| Formula | Symmetry | Theory | Remark | ΔHf [eV/atom] |
|---|---|---|---|---|
| Ca2LaSc | P4mm | r2SCAN+D3(BJ) | - | 0.09 |
| TiTaSb | I4/mmm | rev-vdW-DF2 | - | -0.25 |
| Cs3Ag3Sb2 | R-3m, rhombohedral | DFT (LDA) | - | -0.34 |
| ScGa4AlP6 | P3m1 | DFT-r2SCAN | - | -0.64 |
| Ba3SrHf2S8 | C2, monoclinic | r2SCAN+SOC | - | -2.15 |
| VRh2Ni | P4/mmm | GAM | - | -0.26 |
| CaMg5As4 | P-3m1, trigonal | mBEEF | - | -0.88 |
| WIrTiAl | F-43m | optB88-vdW | - | -0.26 |
| AgAuI2 | P63/mmc | DFT-PBEsol | - | -0.15 |
| NaLa2TaS5O | P1, triclinic | DFT-r2SCAN | - | -2.10 |
| RhCo3Zn4 | P4/mmm, tetragonal | DFT-HSE06 | doubtful: the cell isn't fully relaxed | -0.22 |
| Sc3PdAl3Si2 | P-62m, hexagonal | DFT-HSE06 | doubtful: it includes the strain energy of another functional's geometry | -0.89 |